Simulation summary

(111)-oriented TiN with one NH on every N site of the next growth layer, Cl atom (in AlCl2; bonded to Al; accepting an H bond from N; one of 2 alike) of the adsorbed product of the step N-H* + AlCl3 → N-AlCl2* + HCl, at a coverage of 1.08/nm² / r²SCAN ΔSCF on r²SCAN+rVV10 geometries (remark: not checked against measurements; an idealized termination; the product may have lower forms) / BE(Cl 2p3/2) + Φ(adsorbate-free surface) − BE(Cl 2p3/2, Cl bonded to Al in AlCl3 gas): -4.79 eV / Cl 2p3/2 BE shift, initial-state part (adsorbate-free surface WF added, reference: Cl bonded to Al in gas-phase AlCl3): -2.95 eV / Cl 2p3/2 BE shift due to final-state effects, referenced to Cl bound to Al in AlCl3 vapor (WF of the adsorbate-free surface added to the BE): -1.84 eV
bare a-Al2O3 surface, Cl atom (bonded to Al of the surface) of reacted ZrCl4 (split into Cl3Zr (on Al and O) and Cl (on Al)), at a coverage of 0.90/nm² / HSE06 ΔSCF on r²SCAN+rVV10 geometries (remark: not checked against measurements; one small patch, and a learned potential made the glass; other products may be lower) / Cl 2p3/2 core-level shift (CLS) from the line of Cl bound to Zr in gas-phase ZrCl4: -1.80 eV